Simulation summary

With hybrid DFT (HSE06), we obtain for a (110)-oriented surface of orthorhombic Sr2Ta2O7 (strontium pyrotantalate) (Cmcm, #63) (outermost layer SrO, subsurface O, from the bulk band edges) an electron affinity χ of 1.75 eV.